{"compound": "P₂S₇", "space_group": "P1̄", "method": "G0W0@r2SCAN", "smallest direct bandgap in single-shot GW (G₀W₀) with spin–orbit effects [eV]": 3.49, "lowest direct bandgap relative to the fundamental bandgap (one-shot GW with spin-orbit interaction) [eV]": 0.09}
{"compound": "Ca2Zn2As2S", "space_group": "R-3m", "method": "G0W0@r2SCAN (with r2SCAN's spin-orbit coupling added)", "smallest direct bandgap in single-shot GW (G₀W₀) with spin–orbit effects [eV]": 1.86, "lowest direct bandgap relative to the fundamental bandgap (one-shot GW with spin-orbit interaction) [eV]": 0.00}
{"compound": "Zn₂InAsTe₂", "space_group": "P3m1", "method": "G0W0@r2SCAN (with r2SCAN's spin-orbit coupling added)", "smallest direct bandgap in single-shot GW (G₀W₀) with spin–orbit effects [eV]": 1.19, "lowest direct bandgap relative to the fundamental bandgap (one-shot GW with spin-orbit interaction) [eV]": 0.00}
{"compound": "Cs₂MoTeF₁₂", "space_group": "P1", "method": "G0W0@r2SCAN (with r2SCAN's spin-orbit coupling added)", "smallest direct bandgap in single-shot GW (G₀W₀) with spin–orbit effects [eV]": 5.43, "lowest direct bandgap relative to the fundamental bandgap (one-shot GW with spin-orbit interaction) [eV]": 0.02}
{"compound": "RbCdAs", "space_group": "P4/nmm", "method": "G0W0@r2SCAN (with r2SCAN's spin-orbit coupling added)", "smallest direct bandgap in single-shot GW (G₀W₀) with spin–orbit effects [eV]": 0.96, "lowest direct bandgap relative to the fundamental bandgap (one-shot GW with spin-orbit interaction) [eV]": 0.07}
{"compound": "CdBeTe₂", "space_group": "Pna2₁", "method": "G0W0@r2SCAN (with r2SCAN's spin-orbit coupling added)", "smallest direct bandgap in single-shot GW (G₀W₀) with spin–orbit effects [eV]": 2.83, "lowest direct bandgap relative to the fundamental bandgap (one-shot GW with spin-orbit interaction) [eV]": 0.00}
{"compound": "AgBiCr₄O₁₄", "space_group": "I4", "method": "G0W0@r2SCAN (with r2SCAN's spin-orbit coupling added)", "smallest direct bandgap in single-shot GW (G₀W₀) with spin–orbit effects [eV]": 3.21, "lowest direct bandgap relative to the fundamental bandgap (one-shot GW with spin-orbit interaction) [eV]": 0.00}
{"compound": "orthorhombic calcium titanium oxide", "space_group": "Pnma", "method": "G0W0@r2SCAN", "smallest direct bandgap in single-shot GW (G₀W₀) with spin–orbit effects [eV]": 4.25, "lowest direct bandgap relative to the fundamental bandgap (one-shot GW with spin-orbit interaction) [eV]": 0.00}